- a free-standing (001) film of 6 cation layers cut from polar orthorhombic (Pca21) HfO2, polar axis c, 1×2 cell, with 2 × (OH⁻ added on the positive face and H⁺ added on the negative face), doped with 1 Si for Hf per 52 Å² cell, dopants in the outermost cation layer at the polarization's negative face: one-shot HSE06 on r2SCAN+rVV10 orbitals and geometries (remark: the same calculation in r2SCAN+rVV10 missed its lab check; includes a lasting rearrangement of the host) dopant segregation energy referenced to the film's central layers (negative when segregation is favoured) -2.426 eV per Si